Computed values

According to r2SCAN, O-doped InAs (F-43m, 5.6×10²⁰ cm⁻³, 3.12% of As sites substituted) (uncharged dopants in a regular array, lattice held at its r2SCAN+rVV10 size and shape before doping, -43m symmetry at the dopant) (remark: not checked against measurements) has a mean NN distance dNN of O of 2.317 angstrom, an O offset from the regular lattice position of 0.00 angstrom and an avg. NN bond length of the replaced host atom (undoped) of 2.634 angstrom.
At the r2SCAN level, InAs (F-43m) with O on 1.56% of the As sites (2.8×10²⁰ cm⁻³) (periodic array of neutral dopants, at the undoped r2SCAN+rVV10 lattice, site symmetry -43m) (remark: not checked against measurements) shows a mean NN distance dNN of O of 2.320 angstrom, an O offset from the regular lattice position of 0.00 angstrom and an avg. NN bond length of the replaced host atom (undoped) of 2.634 angstrom.
According to r2SCAN, InP (F-43m) with O on 1.56% of the P sites (3.1×10²⁰ cm⁻³) (periodic array of neutral dopants, at the undoped r2SCAN+rVV10 lattice, site symmetry -43m) (remark: not checked against measurements) has a mean NN distance dNN of O of 2.304 angstrom, an O offset from the regular lattice position of 0.00 angstrom and an avg. NN bond length of the replaced host atom (undoped) of 2.549 angstrom.